Computed values

Task: estimate the r2SCAN+U result for CsCo$_{2}$F$_{7}$ in P4/mmm, no. 123.
Answer: density 4.17 g/cm³ and energy above competing phases 14 meV/atom

Q: What does r²SCAN give for Ti2O3 in Immm?
A: The density is 4.54 g/cm³, the cohesive energy is 6.74 eV/atom and the states at Fermi level is 0.495 per eV per atom.
In the lab, Ti2O3 (R-3c) shows a cohesive energy of 6.666 eV per atom. In the lab, Ti2O3 (corundum type, R-3c) shows a density of 4486 kg/m³.

Q: What does r2SCAN+rVV10 give for Y(OH)F$_{2}$·H$_{2}$O in P2$_{1}$/c, no. 14?
A: The density is 3.72 g/cm³, the energy above competing phases is 23 meV/atom and the cohesive energy is 4.88 eV/atom.

Task: estimate the r²SCAN result for ScUO$_{4}$ in C2/c, no. 15.
Answer: density 7.87 g/cm³ and cohesive energy 7.14 eV/atom

Task: estimate the GGA-PBE result for Li$_{7}$N$_{2}$F in R$\bar{3}$m, no. 166.
Answer: density 1.51 g/cm³, energy above competing phases 59 meV/atom and cohesive energy 3.13 eV/atom

Task: estimate the r2SCAN+D4 result for GeCl4 in P21/c.
Answer: density 2.43 g/cm³ and energy above competing phases -339 meV/atom

Task: estimate the r²SCAN result for ZnGa2SnAs4 in I-42m.
Answer: density 5.39 g/cm³, energy above competing phases 5 meV/atom and cohesive energy 3.09 eV/atom

Task: estimate the r2SCAN+U result for CoFe2GeO6 in R3.
Answer: density 5.66 g/cm³ and energy above competing phases 42 meV/atom